First-principles data

1. rock-salt TlCl: r2SCAN+rVV10 formation enthalpy -1.2 eV atom⁻¹ [experiment: TlCl (Pm-3m): formation enthalpy -204.9 kJ/mol (298 K)]
2. YBiO2Br2 (Pmma): PBEsol magnetization M 0.0 μ_B/atom